Calculated properties

tetragonal Ba2FeAuN [#123]; SevenNet-0 (machine-learned potential) (remark: without LO-TO splitting); top zone-centre optical mode 651 1/cm
SnCdSe2 [P-4m2]; PET-OMat-S (machine-learned potential) (remark: without LO-TO splitting); top zone-centre optical mode 169 1/cm
triclinic ordered InAl0.5Ga0.5Se3 [#1], P = 8 GPa; DFT (PBEsol) (remark: without LO-TO splitting); top zone-centre optical mode 429 1/cm
monoclinic BaSe2Te [#9]; DFT-LDA (remark: without LO-TO splitting); top zone-centre optical mode 189 1/cm
Ge3Si5C8 [P3m1]; DFT (PBEsol) (remark: without LO-TO splitting); top zone-centre optical mode 911 1/cm
Cs2MoOF5 [I4mm]; r2SCAN meta-GGA (remark: without LO-TO splitting); top zone-centre optical mode 954 1/cm
tetragonal CaAuZn2Si [#107], uniaxially strained by -1.2% along [100]; PET-OMAD-S (machine-learned potential) (remark: without LO-TO splitting); top zone-centre optical mode 340 1/cm
TaCoNiCu [Pmmm], on the lattice of TaRuNiCu; PET-OMat-S (machine-learned potential) (remark: without LO-TO splitting); top zone-centre optical mode 194 1/cm
tetragonal MgMnNi2C [#123]; r2SCAN meta-GGA (remark: not the ground state; doubtful; without LO-TO splitting); top zone-centre optical mode 584 1/cm
orthorhombic Pt5Pb3 [#65]; HSE06 hybrid DFT (remark: without LO-TO splitting); top zone-centre optical mode 149 1/cm
TaNb3SbN3 [Cm]; DFT (PBEsol) (remark: without LO-TO splitting); top zone-centre optical mode 614 1/cm
monoclinic RbLiZnS2 [#15], (100) biaxial strain, ε∥ = +4.5%, ε⊥ = 0; r2SCAN meta-GGA (remark: without LO-TO splitting); top zone-centre optical mode 315 1/cm
rhombohedral ordered MgS0.5Se0.5 [#166], P = 2.5 GPa; DFT (PBEsol) (remark: without LO-TO splitting); top zone-centre optical mode 356 1/cm
AlZn3 [R-3m]; DFT (PBEsol) (remark: without LO-TO splitting); top zone-centre optical mode 261 1/cm
trigonal Cu2ZrP2 [#164]; HSE06 hybrid DFT (remark: without LO-TO splitting); top zone-centre optical mode 345 1/cm
NiAu3 [P4/mmm], -3% biaxial strain in the (001) plane; HSE06 hybrid DFT (remark: without LO-TO splitting); top zone-centre optical mode 214 1/cm
rhombohedral Ru2AlCu [#166]; DFT (PBEsol) (remark: without LO-TO splitting); top zone-centre optical mode 376 1/cm
tetragonal RbSrH2F [#123]; DFT-LDA (remark: without LO-TO splitting); top zone-centre optical mode 1192 1/cm
monoclinic NiPtAg2O4 [#10], uniaxially strained by +3% along [010]; r2SCAN meta-GGA (remark: without LO-TO splitting); top zone-centre optical mode 678 1/cm
rhombohedral BeCuSb [#166]; PET-OMAD-S (machine-learned potential) (remark: without LO-TO splitting); top zone-centre optical mode 465 1/cm
TiAl [Pm-3m], on the lattice of FeAl; AM05 (remark: without LO-TO splitting); top zone-centre optical mode 492 1/cm
cubic MnPd2Pb [#225]; PET-OMat-S (machine-learned potential) (remark: without LO-TO splitting); top zone-centre optical mode 147 1/cm
CsAcS2 [P63/mmc]; DFT-LDA (remark: without LO-TO splitting); top zone-centre optical mode 249 1/cm
trigonal Y2ZrCu3 [#164]; DFT (PBEsol) (remark: without LO-TO splitting); top zone-centre optical mode 169 1/cm
tetragonal PdAuAgIn [#119]; SevenNet-0 (machine-learned potential) (remark: without LO-TO splitting); top zone-centre optical mode 134 1/cm
cubic V3W5 [#229]; vdW-DF2 (remark: without LO-TO splitting); top zone-centre optical mode 274 1/cm
rhombohedral SrMgSe2 [#166]; DFT (PBEsol) (remark: without LO-TO splitting); top zone-centre optical mode 253 1/cm
monoclinic Ti2Ni3 [#12], at the lattice parameters of Ti2Au3; r2SCAN meta-GGA (remark: without LO-TO splitting); top zone-centre optical mode 179 1/cm
ZnRh2In [Fm-3m]; PBEsol+D3(BJ)-ATM (remark: without LO-TO splitting); top zone-centre optical mode 222 1/cm
rhombohedral Ir [#166]; r2SCAN meta-GGA (remark: without LO-TO splitting); top zone-centre optical mode 191 1/cm
Lu4SnC2Sb [P-6m2]; r2SCAN meta-GGA (remark: without LO-TO splitting); top zone-centre optical mode 523 1/cm
InAl2PAs2 [Imm2], at 2 GPa; DFT (PBEsol) (remark: without LO-TO splitting); top zone-centre optical mode 441 1/cm